Computed values

Calculations on hexagonal AlB2 (P6/mmm) with r²SCAN yield a max. phonon frequency of 1017 cm^-1, a DOS-weighted average phonon frequency ωav of 508 cm^-1, a Debye temp. (from avg. phonon frequency) of 975 K, a maximum phonon gap width Δω_max of 0 cm^-1, a zero-point energy of 94.5 meV atom⁻¹ and an isochoric specific heat capacity (298 K) of 0.970 J/g·K.